Computed values

In experiments on SiC (α, P63mc) at ambient pressure, the hole mass is 1 m_e (weighted average). Calculations on SiC [P3m1] (at 1.5 GPa) with RPBE yield a harmonic mean of the directional hole effective masses of 0.559 m₀.